Calculated properties

| Crystal | Functional | Result |
|---|---|---|
| Sn on GaAs(110) | r2SCAN | interfacial energy 0.547 J m⁻² |
| P63mc InN(11-20) on Pa-3 RuSe2(100) | r²SCAN+rVV10 | ideal work of separation (W_sep) 1.96 J m⁻²; closest atomic contact across the interface 2.31 Å; interface dipole -0.274 eV |